DFT results

formula	space group	case	functional	remark	result
SnMg3P2Se2	No. 31	-	r²SCAN+rVV10	-	calculated density 3.32 g/cm^3; decomposition energy (negative if stable) 125 meV atom⁻¹; atomisation energy per atom 3.49 eV per atom
VSr5Sb4	No. 1	-	r2SCAN	-	V/N 34 Å³ per atom
Cu3Ag2O6	No. 12	-	r2SCAN	-	ΔHf -0.4 eV per atom
RuScAu2O6	No. 2	-	r2SCAN	-	magnetization M 0.0 μ_B/atom
PtPdCo6	No. 187	-	r2SCAN	-	G 89 GPa; Young's modulus of elasticity 235 GPa
FeZrSi	No. 189	-	r2SCAN	the magnetic order is undecided	maximum local magnetic moment 2.29 μ_B; μ_0M_s 0.13 T; Fermi-level spin polarization magnitude 13 %; ferromagnetic stabilization energy relative to the lowest competing magnetic order -90 meV per magnetic atom
Bi2GeSe4	No. 166	-	r²SCAN+D4	-	ΔHf -0.3 eV per atom
NaTcO5As	No. 15	(1 1 0) facet	r2SCAN	-	WF 4.4 eV
ZrPtO4	No. 14	-	the learned potential PET-MAD, at its own relaxed structure and not DFT's	-	V0 (MLIP-relaxed structure) 11.31 Å³ per atom; MLFF-predicted E_form after MLFF relaxation -2.141 eV per atom; ΔE_MLIP vs. competing phases (all phases MLIP-relaxed) 40 meV atom⁻¹
AgTaBa	No. 164	-	r2SCAN	the magnetic order is undecided	magnetization M 0.1 μ_B/atom
ZnMoN2	P63mc	-	r2SCAN	-	ΔHf -0.4 eV per atom
InZn3AsTe3	No. 25	-	HSE06	-	calculated bandgap energy 1.7 eV
Fe3Ni	P63/mmc	-	PBEsol	-	incompressibility 223 GPa
TaMoFe4GaGe	P4/mmm	-	r2SCAN	-	calculated density 10.24 g/cm^3; decomposition energy (negative if stable) 144 meV atom⁻¹; atomisation energy per atom 4.91 eV per atom; DOS(EF) 0.41 per eV per atom
Sn2HfO6	No. 139	-	r²SCAN+rVV10	-	magnetization M 0.0 μ_B/atom
TcMoBr7	No. 12	-	r²SCAN+rVV10	-	calculated density 4.88 g/cm^3; decomposition energy (negative if stable) 5 meV atom⁻¹; atomisation energy per atom 3.21 eV per atom